Computed values

Formula, Case, Theory, Force on the TiCl4 group directed back towards the surface at 19.22 fs [eV/Å], Force on the TiCl4 group directed back towards the surface at 41.68 fs [eV/Å], Force on the TiCl4 group directed back towards the surface at 66.94 fs [eV/Å], Force on the TiCl4 group directed back towards the surface at 100.62 fs [eV/Å], Force on the TiCl4 group directed back towards the surface at 139.92 fs [eV/Å]
"TiN(100), initially bare, with N swapped for 3 Cl at 2.8 nm⁻²", "recoil ejection of TiCl4 from the surface, collective outward surface-normal recoil of 8.415 eV on TiCl4 with its co-shared ligands, 1 Ti-N and 4 Cl-Ti substrate bonds, Ti 0.48 Å below the highest atom, 0.71 nm² cell, 0 K, one trajectory", r2SCAN molecular dynamics, 5.13, 3.59, 2.63, 1.05, 0.40